TaSi$_{2}$ (tantalum disilicide) (P6$_{2}$22), vacancy-mediated Zn diffusion, on Si's site, paired with a vacancy of Si, rich limits set by the pure elements or spontaneous vacancies, ignoring other compounds by r²SCAN (remark: this method missed its lab check; diffusion in real samples may be far faster) -> activation energy of diffusion with equilibrium vacancies, Ta-rich 2.18 eV, activation energy of diffusion with equilibrium vacancies, Si-rich 2.87 eV
a single Mo adatom on Ta(110) with Ru in a quarter of its top layer by transition-state theory on r²SCAN+rVV10 (remark: not checked against measurements; a lower route may have been missed; a lower site may have been missed; the added element's arrangement is assumed) -> surface-diffusion hop rate per path, lowest-barrier direction, 25 °C 1.5e-10 s⁻¹, surface-diffusion hop rate per path, lowest-barrier direction, 100 °C 5.3e-06 s⁻¹, surface-diffusion hop rate per path, lowest-barrier direction, 250 °C 0.79 s⁻¹, surface-diffusion hop rate per path, lowest-barrier direction, 400 °C 590 s⁻¹
F-43m SiGe containing 3.7×10²⁰ cm⁻³ of Bi_Si defects (1.56% of Si sites), ordered alloy, periodic array of neutral dopants, at the undoped r2SCAN lattice, no spin-orbit coupling by HSE06 on r²SCAN geometries (remark: not checked against measurements) -> energy of the L valley above the CBM (undoped) 0.427 eV, shift of the L-point conduction band valley relative to E$_{C}$ after doping -0.012 eV
Re (P63/mmc), Ru on Re's site at the I2 stacking fault on (0001) by r²SCAN -> Bader charge on Ru at the site closest to the fault plane -0.29 e, shortest interatomic distance from Ru at the site adjacent to the fault plane (closest site) 2.719 Å, QTAIM charge of Ru at a site remote from the fault -0.28 e, shortest bond length of Ru in the bulk-like region away from the fault 2.713 Å, V$_{rel}$ (far from the fault) -1.3 Å³